DFT (r2SCAN) run on CoFe2Mn2(100) surface (C2/m), t_film = 11.5 Å finished: density of electronic states g(E) within roughly 0.2 eV on either side of the Fermi level = 0.799 states/eV per atom, spin polarization P close to the Fermi level = 16.98 %, largest on-site spin moment = 3.529 μB
DFT (PBEsol) run on O4PbRu(100) surface (P-421m), t_film = 7.1 Å finished: density of electronic states g(E) within roughly 0.2 eV on either side of the Fermi level = 0.409 states/eV per atom
RPBE run on B1 lanthanum monotelluride(001) surface, t_film = 19.5 Å finished: density of electronic states g(E) within roughly 0.2 eV on either side of the Fermi level = 0.652 states/eV per atom
PBE+rVV10L run on Pt3Se4Te2 (P3m1) finished: density of electronic states g(E) within roughly 0.2 eV on either side of the Fermi level = 0.319 states/eV per atom
DFT (PBE) run on ordered Zr0.5Ti0.5N(11-20) surface (R-3m), t_film = 6.2 Å (remark: doubtful) finished: density of electronic states g(E) within roughly 0.2 eV on either side of the Fermi level = 0.511 states/eV per atom
r²SCAN+SOC run on AgSe, slab cut parallel to the (110) plane, thickness t ≈ 10 Å finished: density of electronic states g(E) within roughly 0.2 eV on either side of the Fermi level = 0.907 states/eV per atom
DFT (r2SCAN) run on PtRu(11-20) surface (P-6m2), t_film = 5.5 Å finished: density of electronic states g(E) within roughly 0.2 eV on either side of the Fermi level = 1.518 states/eV per atom
optB88-vdW run on C49 TiSi2 (Cmcm), (001) surface, 8.9 Å film (remark: doubtful) finished: density of electronic states g(E) within roughly 0.2 eV on either side of the Fermi level = 0.360 states/eV per atom
DFT (PBE) run on AlNiRuTa (P4mm) finished: density of electronic states g(E) within roughly 0.2 eV on either side of the Fermi level = 0.914 states/eV per atom, average band velocity magnitude at EF = 2.993 10⁵ m/s
DFT (PBEsol) run on Al2Cu, slab cut parallel to the (100) plane, thickness t ≈ 9 Å finished: density of electronic states g(E) within roughly 0.2 eV on either side of the Fermi level = 0.369 states/eV per atom
DFT (PBE) run on As2Br2NbV (Cm) finished: density of electronic states g(E) within roughly 0.2 eV on either side of the Fermi level = 0.664 states/eV per atom, spin polarization P close to the Fermi level = -35.00 %, largest on-site spin moment = 1.125 μB
DFT (LDA) run on MoReSe4 (Cm), 2D slab, 1 layer thick finished: density of electronic states g(E) within roughly 0.2 eV on either side of the Fermi level = 0.413 states/eV per atom
DFT (PBEsol) run on rhodium ditelluride(001) surface (Pa-3), t_film = 6.4 Å finished: density of electronic states g(E) within roughly 0.2 eV on either side of the Fermi level = 0.883 states/eV per atom
DFT (PBEsol) run on AlCu2Ni(11-20) surface (R-3m), t_film = 7.8 Å finished: density of electronic states g(E) within roughly 0.2 eV on either side of the Fermi level = 0.638 states/eV per atom
PW91+SOC run on B2 PtAl (Pm-3m), (110) surface, 17.3 Å film finished: density of electronic states g(E) within roughly 0.2 eV on either side of the Fermi level = 0.376 states/eV per atom
DFT (r2SCAN) run on CN2Nb2W (Amm2) finished: density of electronic states g(E) within roughly 0.2 eV on either side of the Fermi level = 0.153 states/eV per atom